Computed values

At the TASK level, O-vacancy defect near the interface of an amorphous La2O3 film on amorphous HfO2 (distance to interface 2 = 1.2 Å, in a-HfO2, nearest neighbors 3 × Hf, 1 × La) (remark: one site in one model; a metastable level in HSE06; the glass itself may hold the carrier; a lower structure may be missing; the same calculation in HSE06 missed its lab check) shows an E_t − E_v (+2/+1), a-La2O3 of 4.01 eV.
According to HISS, an O vacancy near the interface of amorphous La2O3 on amorphous SiO2 (0.5 Å into the amorphous La2O3 from interface 1) (remark: one site in one model; the same calculation in HSE06 missed its lab check) has an E_t − E_v (+1/0), a-La2O3 of 2.63 eV.